{"formula": "monoclinic HfO₂", "sg": "P2₁/c", "case": "point defect Re_Hf, charge +2, spin 1/2, about C1 symmetry, nucleus: O with 1 Re at 1.89 Å and 2 Hf at 2.20 to 2.26 Å, 1.89 Å from the atom with the most spin", "xc": "r2SCAN on HSE06 geometries", "¹⁷O nuclear quadrupole coupling e²Qq/h [MHz]": -4.28, "Voronoi spin population of the atom [electrons]": 0.049}
{"formula": "alpha-Al₂O₃", "sg": "R-3c", "case": "(Ga_Al–C_O) defect complex, charge -1, spin 1/2, about C1 symmetry, nucleus: O with 4 Al at 1.86 to 1.96 Å, 2.7 Å from the atom with the most spin, mean of 2 alike", "xc": "r2SCAN on HSE06 geometries", "¹⁷O nuclear quadrupole coupling e²Qq/h [MHz]": 2.23, "Voronoi spin population of the atom [electrons]": 0.042}
{"formula": "zircon-type HfSiO₄", "case": "point defect Cu_Hf, charge -2, spin 1/2, about C2v symmetry, nucleus: O with 1 Si at 1.61 Å, 1 Cu at 2.11 Å and 1 Hf at 2.17 Å, 2.11 Å from the atom with the most spin, mean of 2 alike", "xc": "HSE", "remark": "the sign means little, as η is near 1", "¹⁷O nuclear quadrupole coupling e²Qq/h [MHz]": 3.22, "electric field gradient asymmetry parameter": 0.93}
{"formula": "monoclinic ZrO2", "sg": "P21/c", "case": "Ga on Zr's site next to Sc on Zr's site, charge -1, spin 1/2, about C1 symmetry, nucleus: O with 3 Zr at 2.05 to 2.20 Å, 2.73 Å from the atom with the most spin", "xc": "DD-PBE0 on HSE06 geometries", "remark": "this charge is never the stable one; the sign means little, as η is near 1", "¹⁷O nuclear quadrupole coupling e²Qq/h [MHz]": 1.13}
{"formula": "α-quartz SiO2", "sg": "P3221", "case": "Sn on Si's site next to Sn on Si's site, charge -1, spin 1/2, about C1 symmetry, nucleus: O with 1 Si at 1.59 Å and 1 Sn at 1.95 Å, 3.57 Å from the atom with the most spin", "xc": "r2SCAN on HSE06 geometries", "remark": "a lower, rearranged state exists", "¹⁷O nuclear quadrupole coupling e²Qq/h [MHz]": -4.93, "Voronoi spin population of the atom [electrons]": 0.061}
{"formula": "cubic Y₂O₃", "case": "(Hᵢ–Al_Y) defect complex, charge 0, spin 1/2, on the Y site with 6 O at a mean 2.28 Å, about C1 symmetry, nucleus: O with 4 Y at 2.27 to 2.28 Å and 1 H at 2.59 Å, 2.59 Å from the atom with the most spin", "xc": "r2SCAN on HSE06 geometries", "remark": "this charge is never the stable one", "¹⁷O nuclear quadrupole coupling e²Qq/h [MHz]": -0.97, "Voronoi spin population of the atom [electrons]": 0.040}